Computed values

crystal; space group; case; method; migration barrier for C by vacancies along the easiest path, by a learned potential [eV]
Re4TcC3; P-6m2; ion: C, by: vacancy, directions: 1; a learned potential (on structures that it relaxed and DFT didn't); 2.19